## C_Si near the 4H-SiC(112̄0)/SiO₂ interface, a-SiO₂ side, 2.1 Å from interface 2, site with 4 O nearest neighbors
HISS results
remark: one site in one model; includes a wider rearrangement of the stack; involves a charge that breaks a bond of the interface's own; the same calculation in HSE06 missed its lab check
transition level above valence band of 4H-SiC (0/-1): 2.11 eV